CuInGeSe$_4$ (space group I-4, no. 82), (100) surface plane, top layer a half layer of Se, then a half layer of Se and CuInGe
functional: r²SCAN+rVV10
outward relaxation of surface Se atoms relative to the slab center: -0.01 Å

HfCoGa (space group P-62m, no. 189), (10-10) surface plane, top layer a half layer of HfCoGa, then Ga
functional: r²SCAN
outward relaxation of surface Ga atoms relative to the slab center: 0.16 Å
outward relaxation of surface Co atoms relative to the slab center: -0.13 Å
outward relaxation of surface Hf atoms relative to the slab center: -0.29 Å

cubic antiperovskite Ca$_3$GeO, (110) surface plane, top layer a half layer of Ca, then CaGeO
functional: r²SCAN
remark: The ionisation energy lies outside the usual range, so it may be wrong
outward relaxation of surface Ca atoms relative to the slab center: -0.44 Å

Cu$_5$Cr$_2$O$_{10}$ (space group P-1, no. 2), (010) surface plane, top layer O (out of CuO), then O (out of CrO), Cr (out of CrO), O, Cu (out of CuO) and O
functional: r²SCAN
outward relaxation of surface O atoms relative to the slab center: 0.01 Å

ZnInVF$_6$ (space group C2, no. 5), (100) surface plane, top layer a half layer of F, then a half layer of F and F
functional: r²SCAN+U
outward relaxation of surface F atoms relative to the slab center: -0.29 Å

CaMgGe (space group Pnma), (101) surface, ending in CaGe over Ca
functional: r²SCAN
outward relaxation of surface Ca atoms relative to the slab center: 0.10 Å
outward relaxation of surface Ge atoms relative to the slab center: -0.10 Å

TiWCu (space group P4/nmm), (100) surface, ending in TiWCu over TiWCu
functional: r²SCAN
outward relaxation of surface Ti atoms relative to the slab center: -0.06 Å
outward relaxation of surface W atoms relative to the slab center: -0.13 Å
outward relaxation of surface Cu atoms relative to the slab center: -0.09 Å

NbMn$_2$P$_{12}$ (space group C2/c, no. 15), (10-1) surface plane, top layer P, then 3 P
functional: r²SCAN
outward relaxation of surface P atoms relative to the slab center: 0.13 Å

Sr$_5$Nb$_4$O$_{15}$ (space group P-3c1, no. 165), (10-10) surface plane, top layer O, then Sr$_2$NbO$_2$
functional: r²SCAN
outward relaxation of surface O atoms relative to the slab center: 0.47 Å

LaGaOSe2 (space group Pca21), (100) surface, ending in half a plane of La2Se2 over Se
functional: r²SCAN
outward relaxation of surface La atoms relative to the slab center: -0.49 Å
outward relaxation of surface Se atoms relative to the slab center: 0.18 Å

Ca$_2$Pd$_2$In (space group C2/c, no. 15), (001) surface plane, top layer a half layer of In, then Ca
functional: r²SCAN
outward relaxation of surface In atoms relative to the slab center: -0.09 Å

CaLa$_2$Se$_3$ (space group P-3m1, no. 164), (10-12) surface plane, top layer CaLa$_2$Se$_3$, then CaLa$_2$Se$_3$
functional: r²SCAN+rVV10
outward relaxation of surface La atoms relative to the slab center: -0.15 Å
outward relaxation of surface Ca atoms relative to the slab center: -0.14 Å

ZnWO$_4$ (space group P2$_1$/c, no. 14), (001) surface plane, top layer O, then O and ZnW
functional: r²SCAN
outward relaxation of surface O atoms relative to the slab center: 0.02 Å

AgCuSnTe$_3$ (space group P2$_1$/m, no. 11), (001) surface plane, top layer AgTe$_2$, then Sn
functional: r²SCAN+rVV10
outward relaxation of surface Ag atoms relative to the slab center: -0.42 Å

BaSrFe$_4$O$_8$ (space group P-31m, no. 162), (0001) surface plane, top layer a half layer of Sr, then 3 O
functional: r²SCAN+U
outward relaxation of surface Sr atoms relative to the slab center: -0.31 Å

NiC2O4 (space group P21/c), (011) surface, ending in O over O and C
functional: r²SCAN+U
outward relaxation of surface O atoms relative to the slab center: -0.05 Å

tetragonal CaTiO3 (space group I4/mcm), (101) surface, ending in half a plane of CaO over O
functional: r²SCAN
outward relaxation of surface Ca atoms relative to the slab center: -0.09 Å
outward relaxation of surface O atoms relative to the slab center: -0.28 Å

Nb2PdSe6 (space group C2/m), (10-1) surface, ending in Se over Se and Nb
functional: r²SCAN+rVV10
outward relaxation of surface Se atoms relative to the slab center: -0.02 Å

HoSe$_2$ (space group P4/nmm, no. 129), (111) surface plane, top layer Ho, then Se
functional: r²SCAN
outward relaxation of surface Ho atoms relative to the slab center: -0.36 Å

Mg$_5$CdS$_6$ (space group C2/m, no. 12), (10-1) surface plane, top layer Mg$_5$CdS$_6$, then Mg$_5$CdS$_6$
functional: r²SCAN
outward relaxation of surface S atoms relative to the slab center: 0.07 Å
outward relaxation of surface Mg atoms relative to the slab center: -0.14 Å
outward relaxation of surface Cd atoms relative to the slab center: -0.03 Å

Ag$_3$BiSe$_4$ (space group C2/m, no. 12), (42-1) surface plane, top layer Se, then Ag$_3$BiSe$_2$
functional: r²SCAN
outward relaxation of surface Se atoms relative to the slab center: 0.78 Å

Y3MgRuIr2Zn2 (space group Amm2), (010) surface, ending in Y over Ir
functional: r²SCAN
outward relaxation of surface Y atoms relative to the slab center: -0.17 Å

Ni2VSn (space group C2/m), (10-1) surface, ending in half a plane of Ni over VSn
functional: r²SCAN
outward relaxation of surface Ni atoms relative to the slab center: -0.35 Å

dhcp La, (10-12) surface plane, top layer La, then 2 La
functional: r²SCAN
outward relaxation of surface La atoms relative to the slab center: -0.08 Å

SrCaCoF7 (space group Pnma), (100) surface, ending in F over CaF4
functional: r²SCAN+U
outward relaxation of surface F atoms relative to the slab center: -0.13 Å

Ni$_2$Si (space group P-62m, no. 189), (10-10) surface plane, top layer Ni, then Si, Ni and Ni$_2$Si
functional: r²SCAN
outward relaxation of surface Ni atoms relative to the slab center: -0.09 Å

Fe6Ga5 (space group C2/m), (11-1) surface, ending in half a plane of Fe over Ga
functional: r²SCAN
outward relaxation of surface Fe atoms relative to the slab center: -0.06 Å

CoNb$_3$S$_6$ (space group P6$_3$22, no. 182), (0001) surface plane, top layer a half layer of Co, then 3 S
functional: r²SCAN
outward relaxation of surface Co atoms relative to the slab center: -0.38 Å

LaPdIn$_2$ (space group Cmcm, no. 63), (010) surface plane, top layer La, then 2 In
functional: r²SCAN
outward relaxation of surface La atoms relative to the slab center: -0.22 Å

InMo$_6$S$_8$ Chevrel phase, (10-11) surface plane, top layer a half layer of In, then S
functional: r²SCAN
outward relaxation of surface In atoms relative to the slab center: 0.10 Å

SbAsO$_4$ (space group P2$_1$/m, no. 11), (011) surface plane, top layer Sb, then O and 2 O
functional: r²SCAN+rVV10
outward relaxation of surface Sb atoms relative to the slab center: -0.31 Å

Sb4Se3S3 (space group Pmc21), (010) surface, ending in S over Sb, S, Se and Sb
functional: r²SCAN+rVV10
outward relaxation of surface S atoms relative to the slab center: 0.07 Å